{"formula": "zinc-blende SiGe", "xc": "GFN1-xTB (tight binding)", "computed smallest direct gap [eV]": 1.856}